DFT results

CsCl-type YRh, r²SCAN geometry by HSE06 hybrid DFT → mean Fermi velocity 8.21 ×10⁵ m/s
hexagonal Sc-Cd compound ScCd$_{3}$ (space group P6$_{3}$/mmc), r²SCAN geometry by r2SCAN+SOC → mean Fermi velocity 5.80 ×10⁵ m/s
Zr2Ni12P7 (space group P-6), r2SCAN structure by LAK → mean Fermi velocity 2.03 ×10⁵ m/s
monoclinic nickel germanide (Ni$_{5}$Ge$_{3}$) (space group C2/c), r2SCAN-optimized geometry, lattice parameters a > b > c by LAK → mean Fermi velocity 3.52 ×10⁵ m/s
rhombohedral silver orthoborate (space group R32), r²SCAN geometry by GGA-PBEsol (remark: the lattice has imaginary phonons at 295 K in one or more functionals) → mean Fermi velocity 3.25 ×10⁵ m/s
tetragonal strontium copper silicide (SrCu$_{2}$Si$_{2}$) (space group I4/mmm), r²SCAN geometry by LAK → mean Fermi velocity 8.55 ×10⁵ m/s
orthorhombic calcium platinum antimonide (CaPtSb) (space group Pnma), r2SCAN-relaxed structure, b < a < c by GGA-PBEsol → mean Fermi velocity 5.51 ×10⁵ m/s
Mg2Cu3Si (space group P63/mmc), r2SCAN structure by GGA-PBEsol → mean Fermi velocity 8.47 ×10⁵ m/s